DFT results

| compound | space group | case | method | result |
|---|---|---|---|---|
| Ca3Zn2Si4 | C2/m, no. 12 | - | r²SCAN | density of states within about 0.2 eV of the Fermi energy 0.263 states/eV per atom |
| Zr2In | P63/mmc | (10-10) surface, 8.7 Å film | HSE06 | density of states within about 0.2 eV of the Fermi energy 1.101 states/eV per atom |
| Zr4Zn2S | C2/m, no. 12 | - | PBEsol | density of states within about 0.2 eV of the Fermi energy 0.827 states/eV per atom; shear modulus (VRH average) 53.87 GPa; E_Hill 140.7 GPa; VRH Poisson's ratio 0.306; longitudinal sound velocity v_l (polycrystalline) 5.380 km/s; transverse sound velocity v_t of the polycrystalline aggregate 2.844 km/s |
| BaIrIn2 | Cmcm, no. 63 | (001)-oriented surface, 4.0 Å thick | r2SCAN+SOC | density of states within about 0.2 eV of the Fermi energy 0.879 states/eV per atom |
| CrB-type YGe | Cmcm | (110) surface, 7.9 Å film | r²SCAN | density of states within about 0.2 eV of the Fermi energy 0.792 states/eV per atom |
| Ba2LaAu | P4mm, no. 99 | (110)-oriented surface, 11.1 Å thick | PBEsol | density of states within about 0.2 eV of the Fermi energy 1.481 states/eV per atom |
| MgLaCu2 | P63/mmc, no. 194 | (10-10)-oriented surface, 11.9 Å thick | PBEsol | density of states within about 0.2 eV of the Fermi energy 0.878 states/eV per atom |
| PtNi3 | I4/mmm, no. 139 | - | optB88-vdW | density of states within about 0.2 eV of the Fermi energy 1.613 states/eV per atom; spin polarization around the Fermi energy -64.67 %; largest local magnetic moment (spin contribution) 0.662 μB |
| Ti4AlC2S | P-6m2, no. 187 | (11-20)-oriented surface, 7.8 Å thick | HSE06 | density of states within about 0.2 eV of the Fermi energy 0.352 states/eV per atom |
| La2PdAs | Cmcm | (110) surface, 8.1 Å film | r²SCAN | density of states within about 0.2 eV of the Fermi energy 0.739 states/eV per atom |
| Ti2TaCo3 | P4/mmm, no. 123 | (101)-oriented surface, 11.0 Å thick | r²SCAN | density of states within about 0.2 eV of the Fermi energy 0.691 states/eV per atom; spin polarization around the Fermi energy 39.30 %; largest local magnetic moment (spin contribution) 1.524 μB |
| SrPd4Si4 | - | (100) thin film, thickness ≈ 8 Å, indices referred to the ordered cell, Cu substituted for the outermost Pd | HSE06 | density of states within about 0.2 eV of the Fermi energy 0.214 states/eV per atom |
| Nb2CoAl3 | P63/mmc | (10-10) surface, 4.4 Å film | PBEsol | density of states within about 0.2 eV of the Fermi energy 0.845 states/eV per atom; spin polarization around the Fermi energy 6.23 %; largest local magnetic moment (spin contribution) 0.448 μB |
| TiV2C2 | R-3m | (11-20) surface, 7.3 Å film | r2SCAN+D3(BJ) | density of states within about 0.2 eV of the Fermi energy 0.606 states/eV per atom |
| NaCu4S4 | P-3m1, no. 164 | - | PBEsol | density of states within about 0.2 eV of the Fermi energy 0.252 states/eV per atom |
| Ti3FeRh2 | P4/mmm, no. 123 | - | PBEsol | density of states within about 0.2 eV of the Fermi energy 0.912 states/eV per atom; shear modulus (VRH average) 67.00 GPa; E_Hill 181.6 GPa; elastic tensor component C11 343.5 GPa; elastic tensor component C12 113.3 GPa; elastic tensor component C13 172.5 GPa |